Computed values

Task: estimate the r²SCAN+rVV10 result for a parallel bilayer of H-WTe2 on ZrS2 with its upper layer shifted 7/12 of the cell's long diagonal from AbC CaC stacking (sites lettered from the bottom, anions in capitals, strained to a common lattice, AbC AbA is at 1/3) (remark: not checked against measurements; rough, as the gap is nearly or fully closed).
Answer: energy relative to AbC AbA stacking 17.28 meV per unit cell, interlayer separation measured between the facing planes of atoms 3.360 Å and electrostatic potential difference (vacuum above minus vacuum below) 445.2 mV